At the PBE level, CoRhAl2 (space group Imm2) (remark: doubtful: the average over energy may be far from the value at the Fermi level itself, and can even change the other way) shows a density of states within about 0.4 eV of the Fermi energy of 0.388 states/eV per atom. According to rev-vdW-DF2, Si$_{3}$C$_{2}$Ge (space group P3m1) (P = 3 GPa) has a density of states within about 0.4 eV of the Fermi energy of 0.215 states/eV per atom. At the LDA level, AlPN$_{2}$ (space group P3m1) shows a density of states within about 0.4 eV of the Fermi energy of 0.156 states/eV per atom. According to PBE+D3(BJ), W3ReS6Se2 (space group P3m1) has a density of states within about 0.4 eV of the Fermi energy of 0.208 states/eV per atom.